Task: estimate the r2SCAN result for Cr2Ga [I4/mmm] (on the lattice of Cr2Al).
Answer: wavenumber of the lowest-lying optical phonon at the Brillouin zone centre (negative if imaginary) 210.2 cm^-1

Q: What does MACE-MPA-0 (machine-learned potential) give for B1 lead(II) selenide (remark: without LO-TO splitting)?
A: The highest Γ-point phonon frequency is 41 cm^-1.
Experiment gives it a zone-centre TO phonon of 44 cm⁻¹ (NaCl type, 77 K).